DFT results

With rVV10, we obtain for C<sub>2</sub>H<sub>4</sub>N<sub>2</sub>O<sub>2</sub> (P2<sub>1</sub>/c) a mean electron effective mass of 1.31 electron masses.
Calculations on alpha-germanium(II) selenide (Pnma) (+0.75% uniaxial strain along [010]) with DFT (LDA) yield a mean electron effective mass of 0.24 electron masses.
With DFT-PBEsol, we obtain for calcium pyroniobate (C2/m) (+1% biaxial strain in the (001) plane) (remark: doubtful) a mean electron effective mass of 2.20 electron masses.
Calculations on ordered W<sub>0.25</sub>Mo<sub>0.75</sub>S<sub>0.5</sub>Te<sub>1.5</sub> (Imm2) (+1% biaxial strain in the (010) plane) with rev-vdW-DF2 yield a mean electron effective mass of 0.64 electron masses.
Calculations on InAl3B2N6 (P3m1) (at 10 GPa) with GLLB-SC yield a mean electron effective mass of 0.71 electron masses.
With r²SCAN+D3(BJ), we obtain for C3ClN (P21/m) a mean electron effective mass of 1.15 electron masses.
With LDA+U, we obtain for C1 Cl2 La2 (P-3m1) (remark: doubtful: the gap is so narrow that the bands may be inverted) a mean electron effective mass of 0.44 electron masses.
Calculations on Cs4Ag2PAs (Amm2) with DFT (LDA) yield a mean electron effective mass of 0.30 electron masses.